[r2SCAN (VASP)] Ag (space group Fm-3m, cubic), Hf substituting for Ag at the (111) coherent twin boundary: relaxation volume Ω_rel in the bulk-like region distant from the fault = -2.8 Å3
[HSE06] α-quartz GeO2 (space group P3121), Y on Ge's site next to Y on Ge's site, in its lowest form at each charge (remark: depends on the cell's size; not checked against measurements): relaxation volume of the defect with charge 0 = 23.0 Å3, rate of change of formation energy with (001) in-plane biaxial tensile strain at charge 0 = -72 meV/%, strain derivative of the defect formation energy for uniaxial stress along [100] (tensile strain positive), charge state 0, minimum over defect orientations = -55 meV/%, maximum ∂E_form/∂ε over orientations, uniaxial tension along [100] with lateral relaxation, charge state 0 = 22 meV/%
[HSE06] cubic BAs (space group F-43m, cubic), titanium at an interstitial site (Ti_i), at the lowest point of the migration energy curve (remark: not checked against measurements): charge-state +1 relaxation volume, Fermi level pinned to the valence band edge = 17.1 Å3, relaxation volume ΔV_rel of the +1 charge state, Fermi energy at the conduction band edge = 16.0 Å3
[DD-r2SCAN] β-Ga2O3, germanium–calcium complex (Ge_Ga–Ca_Ga), ground-state structure at each charge state q (remark: not checked against measurements): charge-state +1 relaxation volume, Fermi level pinned to the valence band edge = 12.2 Å3, relaxation volume ΔV_rel of the +1 charge state, Fermi energy at the conduction band edge = 19.3 Å3
[HSE06] GaAs, molybdenum at an interstitial site (Mo_i), at the lowest point of the migration energy curve (remark: the same calculation in r2SCAN missed its lab check): relaxation volume of the defect with charge 0 = 6.2 Å3
[r2SCAN] o-HfO2 (space group Pca21, orthorhombic), lanthanum–carbon complex (La_Hf–C_O), ground-state structure at each charge state q (remark: not checked against measurements): relaxation volume of the defect with charge 0 = 17.2 Å3
[r2SCAN (VASP)] Au (space group Fm-3m, cubic), Ga substituting for Au at the (111) coherent twin boundary: relaxation volume Ω_rel in the bulk-like region distant from the fault = -1.4 Å3
[HSE06] 4H-SiC (space group P63mc), B on C's site next to vanadium (V, which isn't a vacancy) on Si's site, in its lowest form at each charge (remark: not checked against measurements): relaxation volume of the defect with charge 0 = 5.9 Å3, rate of change of formation energy with (001) in-plane biaxial tensile strain at charge 0 = -235 meV/%, formation energy change per unit tensile strain under [100] uniaxial stress, defect charge 0 = -93 meV/%
[DD-r2SCAN] GaP, zinc–oxygen complex (Zn_Ga–O_P), ground-state structure at each charge state q (remark: not checked against measurements): relaxation volume of the defect with charge 0 = -12.5 Å3, rate of change of formation energy with (001) in-plane biaxial tensile strain at charge 0 = 81 meV/%, strain derivative of the defect formation energy for uniaxial stress along [110] (tensile strain positive), charge state 0, minimum over defect orientations = 14 meV/%, maximum ∂E_form/∂ε over orientations, uniaxial tension along [110] with lateral relaxation, charge state 0 = 66 meV/%
[HSEsol] GaN, lithium–germanium complex (Li_Ga–Ge_Ga), ground-state structure at each charge state q (remark: not checked against measurements): charge-state -1 relaxation volume, Fermi level pinned to the valence band edge = -0.4 Å3, relaxation volume ΔV_rel of the -1 charge state, Fermi energy at the conduction band edge = -6.3 Å3, sensitivity of the defect formation energy to biaxial tensile strain in the (001) plane, charge state -1, electron chemical potential at the VBM = 30 meV/%, rate of change of the formation energy with uniaxial-stress tensile strain along [100], q = -1, Fermi energy at the valence band edge, lowest value over orientations = 9 meV/%, upper limit over orientations of the formation energy vs. tensile strain slope, uniaxial stress along [100], charge -1, Fermi energy at the valence band edge = 11 meV/%
[r2SCAN] α-Al2O3 (space group R-3c, rhombohedral), lanthanum–hafnium complex (La_Al–Hf_Al), ground-state structure at each charge state q (remark: not checked against measurements): charge-state +1 relaxation volume, Fermi level pinned to the valence band edge = 28.8 Å3, relaxation volume ΔV_rel of the +1 charge state, Fermi energy at the conduction band edge = 36.7 Å3, sensitivity of the defect formation energy to biaxial tensile strain in the (001) plane, charge state +1, electron chemical potential at the VBM = -815 meV/%, ∂E_form/∂ε for [100] uniaxial loading with free lateral relaxation, tensile strain positive, charge +1, Fermi energy at the VBM = -288 meV/%
[DD-r2SCAN] Ge, bismuth–bismuth complex (Bi_Ge–Bi_Ge), ground-state structure at each charge state q (remark: the pair may not be bound): charge-state +2 relaxation volume, Fermi level pinned to the valence band edge = 36.0 Å3, relaxation volume ΔV_rel of the +2 charge state, Fermi energy at the conduction band edge = 51.5 Å3, sensitivity of the defect formation energy to biaxial tensile strain in the (001) plane, charge state +2, electron chemical potential at the VBM = -216 meV/%, rate of change of the formation energy with uniaxial-stress tensile strain along [110], q = +2, Fermi energy at the valence band edge, lowest value over orientations = -112 meV/%, upper limit over orientations of the formation energy vs. tensile strain slope, uniaxial stress along [110], charge +2, Fermi energy at the valence band edge = -100 meV/%